Computed values

1. Ba2Nb5O9 (space group #123), oxygen-site fluorine (site 4 of 4), 1-in-18 replacement: SevenNet-l3i5 (machine-learned potential) substitution energy E_sub 0.69 eV
2. VCo3 (space group #221), cobalt-site niobium, 1-in-24 replacement: DFT (LDA) (remark: doubtful: it includes the strain energy of another functional's geometry) substitution energy E_sub 1.43 eV
3. YMn6Ga2Sn4 (space group P6/mmm), Pb substituting for Sn (8-fold site), 1 in 12: DFT-r2SCAN (remark: doubtful: it includes the strain energy of another functional's geometry) substitution energy E_sub 0.63 eV
4. TiPd2Au4 (space group #12), titanium-site molybdenum, 1-in-4 replacement: MS-PBEl (remark: doubtful: it includes the strain energy of another functional's geometry) substitution energy E_sub 2.47 eV
5. CaMo6S8 (space group R-3), Cl substituting for S (next to 1 Ca and 3 Mo), 1 in 16: DFT-PBEsol substitution energy E_sub -0.15 eV
6. Ti4N2PSb (space group #187), phosphorus-site oxygen, 1-in-4 replacement: DFT-HSE06 (remark: doubtful: it includes the strain energy of another functional's geometry) substitution energy E_sub -1.48 eV
7. Ag2Cu3 (space group P42/m), Cd substituting for Cu (next to 6 Ag and 6 Cu), 1 in 18: AM05 (remark: doubtful: it includes the strain energy of another functional's geometry) substitution energy E_sub -0.03 eV
8. Ca2Rh4AlSi3 (space group #21), silicon-site indium (4-fold site), 1-in-9 replacement: MS-PBEl (remark: doubtful: it includes the strain energy of another functional's geometry) substitution energy E_sub 0.57 eV
9. Hf3Ge (space group P1), Al substituting for Ge, 1 in 8: DFT-r2SCAN substitution energy E_sub 1.39 eV
10. Heusler TiCo2Al (space group #225), aluminum-site lead, 1-in-8 replacement: DFT (LDA) (remark: doubtful: it includes the strain energy of another functional's geometry) substitution energy E_sub 2.65 eV
11. SrTcO3 (space group #12), technetium-site gallium, 1-in-6 replacement: DFT-HSE06 substitution energy E_sub 1.69 eV
12. L12 Au3Cu, gold-site nickel, 1-in-24 replacement: PET-OMat-S (machine-learned potential) substitution energy E_sub 0.25 eV